GGA-PBE run on SnSiO4 (C2), +3% biaxial strain in the (100) plane finished: average volume per atom = 19.3 A^3/atom